First-principles data

| formula | space group | method | incompressibility [GPa] | experiment |
|---|---|---|---|---|
| rock-salt SrTe | Fm-3m | PBE | 32 | bulk modulus = 40 GPa |